First-principles data

[DFT (LDA)] gallium(III) antimonide: cell volume per atom = 28 Å³/atom
[PET-OMAD-S (machine-learned potential)] Ba2TiNbSe6 in P-3m1: heat of formation = -1.4 eV atom⁻¹
[DFT-PBEsol] RbPbI2Br in Pmmm, at 4 GPa: m_e* = 0.27 mₑ
[DFT-r2SCAN] ordered Mg0.5Zn0.5O in P-4m2, -0.75% biaxial strain in the (001) plane: elastic strain energy = 0.443 meV atom⁻¹, average in-plane normal stress (+ tensile, − compressive) = -0.808 GPa
[LAK] InAl2N3 in Cc, +1.5% biaxial strain in the (010) plane, other dimensions held (remark: doubtful): direction-averaged hole mass m_h (harmonic mean) = 0.824 mₑ
[PET-MAD-S 1.6 (machine-learned potential)] ScInAl2N4 in P3m1 (remark: without LO-TO splitting): highest-frequency Γ mode without LO–TO splitting = 824 cm-1
[DFT-r2SCAN] Sn2CGe in P-4m2 (remark: without LO-TO splitting): highest-frequency Γ mode without LO–TO splitting = 478 cm-1
[DFT-PBE] FeGa2Te4 in P-42m (remark: not the ground state): calculated band gap = 0.0 eV